DFT results

formula, case, method, ²⁷Al quadrupolar coupling constant [MHz], η, site spin magnetisation (Voronoi-cell integration) [electrons], p-projected spin magnetization within the atom's PAW sphere [electrons], d-orbital spin population in the atom's PAW sphere [electrons]
alpha-Al2O3, "Cu interstitial defect, charge +3, spin 1, about S6 symmetry, nucleus: Al with 6 O at 1.81 to 2.12 Å, 3.73 Å from the atom with the most spin, mean of 6 alike", HSE, 4.09, 0.64, 0.002, 0.001, 0.001